Q: What does r2SCAN+rVV10 give for the reaction SiH3Cl(g) → SiH2Cl* + H* (dissociative adsorption) at neighbouring atoms of two dimers in one row (bare Si and bare Si) on otherwise H-saturated Si(001)(2×1) (surface supercell of 2.36 nm²)?
A: The d(Si–Si) at the TS (bond formed) is 3.04 Å, the transition-state interatomic distance of the H–Si bond made in the reaction is 2.35 Å, the d(Si–H) at the TS (bond cleaved) is 1.51 Å and the lower limit of the transition-state imaginary frequency is 193 cm^-1.